Computed values

ordered Sn₀.₃₇₅Si₀.₃₇₅Ge₀.₂₅ (#1) by DFT-PBE -> density of electronic states g(E) within roughly 0.4 eV on either side of the Fermi level 0.325 states/eV per atom, ΔH_mix relative to Sn₃Ge₅ (R3) and Sn₃Si₅ (R3) 7.480 meV per atom
Sn₆VNb₅Y (#35) by DFT (LDA) (remark: doubtful: it includes the strain energy of another functional's geometry) -> ΔH_mix relative to YNb₆Sn₆ (P6/mmm) and YV₆Sn₆ (P6/mmm) 10.34 meV per atom
Cd3HgS2Se2 (Cm), (010) surface, 4.3 Å film by DFT-PBE -> surface energy per unit area 0.19 J/m2
Mo2CoPtSi8 (P2/m) by DFT-r2SCAN (remark: doubtful: it includes the strain energy of another functional's geometry) -> ΔH_f -0.16 eV/atom
W₂ZrN₃ (#36) by DFT-PBEsol -> theoretical electronic band gap 0.00 eV
CdTeMoO₆ (#113), nanosheet, 2 layers by rev-vdW-DF2 (remark: doubtful: the result may have an error that comes from the set-up or the analysis) -> electron effective mass m* 1.44 m0
ordered Hf₀.₅Zr₀.₅SeTe, nanosheet by DFT-PBEsol -> work function Φ 4.87 eV
WMo (Cmmm), (010) surface, 4.5 Å film by DFT-PBE -> work function Φ 4.51 eV
Hf2Zr2S4TeSe3 (P1) by DFT-PBEsol -> mean atomic volume 30.8 Å^3/atom
ordered Cd₀.₅Hg₀.₅S₀.₅Se₀.₅(112̄0) surface (#160), 6.3 Å film by HSEsol -> conduction band minimum below the vacuum level 4.04 eV
Al₄CuPt(112̄0) surface (#166), 6.2 Å film by DFT-PBEsol -> surface energy per unit area 1.50 J/m2
ordered GaSe₀.₈₇₅S₀.₁₂₅ (#8) by PBE+D3(BJ) -> mean atomic volume 24.2 Å^3/atom
NiIr₂Si₆(1 0 0) surface (#71), 7.8 Å film by RPBE -> density of electronic states g(E) within roughly 0.2 eV on either side of the Fermi level 0.378 states/eV per atom
Zr₂Hf₂CN₃(112̄0) surface (#160), 4.8 Å film by DFT-PBEsol -> work function Φ 3.40 eV
Ag₂Se (#63) by DFT (LDA) -> unit-cell parameter a 4.503 Å, cell length b 7.796 Å, length of lattice vector c 7.101 Å, ρ_calc 7.852 g/cm3, mean NN distance 2.516 Å, separation of the closest pair of atoms 2.482 Å [measured: Ag2Se (P212121): density 8 g/cm³]
B2 CoFe (Pm-3m) by DFT-PBEsol (remark: doubtful) -> density of electronic states g(E) within roughly 0.4 eV on either side of the Fermi level 0.792 states/eV per atom, spin polarization P close to the Fermi level -61.45 %
CdLi₃(1 1 0) surface (#225), 7.0 Å film by PBE+D3 (remark: doubtful: it includes the strain energy of another functional's geometry) -> surface energy per unit area 0.93 J/m2
Nb₂C(1 0 0) surface (#62), 10.9 Å film by DFT-PBEsol -> work function Φ 3.37 eV
PtSnS₄ (#12), nanosheet, 1 layer by r2SCAN+D3(BJ) -> ΔH_f -0.48 eV/atom
HgZn2S2Se (Imm2), (100) surface, 3.9 Å film by DFT-PBEsol -> surface energy per unit area 0.31 J/m2
ordered PbTe₀.₇₅Se₀.₂₅, nanosheet by DFT-PBE (remark: doubtful) -> conduction band minimum below the vacuum level 3.45 eV
ferroelectric NbLiO₃, neutral niobium vacancy, 40-atom cell by DFT (LDA) -> total spin magnetic moment of the cell 5 Bohr magnetons, maximum site-projected spin moment 0.811 Bohr magnetons
Ge7Si (C2/m) by DFT-r2SCAN -> theoretical electronic band gap 0.53 eV
quartz-type GeO₂(0001) surface, 5.6 Å film by DFT-PBEsol (remark: doubtful: it includes the strain energy of another functional's geometry) -> surface energy per unit area 1.82 J/m2